Calculated properties

LDA predicts that ordered Mg0.375Zn0.625O (Pm, #6) (+2% strain along the [001] axis, no transverse cell relaxation) has an electron effective mass of 0.23 m_0.
PBEsol gives Al3AsIn2P4 (R3m, #160) an electron effective mass of 0.35 m_0.
PBE gives cubic BaO3Ti (Pm-3m, #221) (biaxially strained by +3% in the (001) plane, cell otherwise fixed) an electron effective mass of 0.65 m_0. As measured, unstrained BaO3Ti (P4mm) has an electron mass of 6.5 m_e.
PBE predicts that Ba2ZrTiO6 (P4/mmm) (-2.25% biaxial strain in the (001) plane) has an electron effective mass of 0.61 m_0.
r2SCAN predicts that InO4ScZn (R3m, #160) has an electron effective mass of 0.28 m_0.
AM05 gives O9Pb3Ti2Zr (Cmmm, #65) an electron effective mass of 0.68 m_0.
GLLB-SC gives AlBN2 (P3m1, #156) (remark: doubtful) an electron effective mass of 1.16 m_0.
PBE+D3(BJ) predicts that Mg5O7Sn2 (C2/m, #12) (remark: doubtful) has an electron effective mass of 0.42 m_0.
LDA gives Sc2AlN3 (Immm) (remark: doubtful) an electron effective mass of 0.28 m_0.
PBEsol+D3 gives ordered Sn0.2Si0.8C (I-4m2, #119) (shear strain of +3.6% between the [100] and [001] directions) an electron effective mass of 0.29 m_0.
PBEsol predicts that Ba2HfO6Pb (P4/mmm, #123) has an electron effective mass of 0.19 m_0.
PBEsol gives RbKNb2O6 (P4/mmm) an electron effective mass of 0.38 m_0.
PBEsol gives Cu2AlGaO4 (Imm2) (+1% biaxial strain in the (001) plane) an electron effective mass of 0.53 m_0.
PBEsol gives ordered Hg0.25Zn0.75S (P3m1, #156) an electron effective mass of 0.11 m_0.
PBE gives ordered PbS0.6Te0.4 (R-3m, #166) an electron effective mass of 0.14 m_0.
rev-vdW-DF2 predicts that Bi3GeS7Sb (P3m1, #156) (-1% (0001) biaxial strain) has an electron effective mass of 0.23 m_0.
PBEsol predicts that HfO6Sr2Zr (P4/mcc, #124) has an electron effective mass of 0.67 m_0.
optB86b-vdW predicts that BaO6SrZr2 (Amm2, #38) has an electron effective mass of 0.53 m_0.
PBE+D3(BJ) predicts that Cd2Mg2Se3Te (P3m1, #156) has an electron effective mass of 0.12 m_0.
PBEsol gives ThTi2O6 (C2/m) (+2% uniaxial strain along [001]) (remark: doubtful) an electron effective mass of 1.66 m_0.
vdW-DF gives O2Ti (I41/amd, #141) (at the lattice parameters of HfO2) an electron effective mass of 0.81 m_0. As measured, unstrained O2Ti (anatase, I41/amd) has an electron mass of 1 m_e (single crystal).
PBEsol gives ilmenite-type MnGeO3 (R-3) an electron effective mass of 0.31 m_0.
PBE predicts that HfLaNO2 (Pmma, #51) has an electron effective mass of 0.58 m_0.
PBEsol gives BaO6SrTi2 (P4/mmm, #123) (+1.5% axial strain in the [001] direction) an electron effective mass of 0.55 m_0.